Simulation summary

[r2SCAN+rVV10] TiCdAl38Sb40 (space group P-42m): formation enthalpy = -0.2 eV per atom
[r2SCAN+rVV10] Po1 S2 Sc2 (space group No. 71): formation enthalpy = -1.8 eV per atom
[PBEsol] Al6 Hf1 Zr1 (space group No. 123): formation enthalpy = -0.4 eV per atom
[r2SCAN] CsAu2In3 (space group P-3m1): formation enthalpy = -0.3 eV per atom
[r2SCAN] C1 N1 Ta4 (space group No. 12): formation enthalpy = -0.8 eV per atom
[r2SCAN] Sc2MgO (space group R-3m): formation enthalpy = -1.6 eV per atom
[r2SCAN] Bi1 Cu1 O1 Te1 (space group No. 129): formation enthalpy = -0.6 eV per atom
[r2SCAN] Ag2 Ga1 In1 Se2 Te2 (space group No. 5): formation enthalpy = -0.4 eV per atom
[r2SCAN] As2 Ga1 In1 S2 Zn2 (space group No. 6): formation enthalpy = -0.6 eV per atom
[r2SCAN] Ni3Si2 (space group P-3m1): formation enthalpy = -0.4 eV per atom [measured: Ni3Si2 (orthorhombic, Cmc21): formation enthalpy -224 kJ/mol, or -0.464 eV/atom (298 K)]
[r2SCAN] O12 W3 Y2 (space group No. 14): formation enthalpy = -2.8 eV per atom [measured: O12 W3 Y2 (Pbcn): formation enthalpy -4740 kJ/mol]
[r2SCAN] Cd15 Nd4 S21 (space group No. 157): formation enthalpy = -1.2 eV per atom
[r2SCAN+rVV10] NaMoIO6 (space group P21212): formation enthalpy = -1.5 eV per atom
[rev-vdW-DF2] cubic perovskite CsAuBr₃: formation enthalpy = -0.9 eV per atom
[r2SCAN] Ca1 La3 Te4 (space group No. 221): formation enthalpy = -1.8 eV per atom
[r2SCAN+U] Na2 Ni1 O2 (space group No. 71): formation enthalpy = -1.3 eV per atom
[r2SCAN] C2 Sc1 Tc1 (space group No. 194): formation enthalpy = -0.4 eV per atom
[rev-vdW-DF2] SnSe (space group R-3m): formation enthalpy = -0.4 eV per atom [measured: SnSe (Pnma): formation enthalpy -21.7 kcal/mol (298 K, hot-zone calorimetry)]
[r2SCAN+rVV10] Y(O2)F (space group P-421m): formation enthalpy = -2.8 eV per atom
[r2SCAN+rVV10] BiMnSbO6 (space group P312): formation enthalpy = -1.7 eV per atom
[r2SCAN] SmNiB4 (space group I4/mmm): formation enthalpy = -0.6 eV per atom
[vdW-DF-cx] Re2AlSi2 (space group I4/mmm): formation enthalpy = -0.4 eV per atom
[r2SCAN] Pd1 Pt4 S5 (space group No. 84): formation enthalpy = -0.5 eV per atom
[r2SCAN] Mn3 Ni1 P12 Th1 (space group No. 148): formation enthalpy = -0.5 eV per atom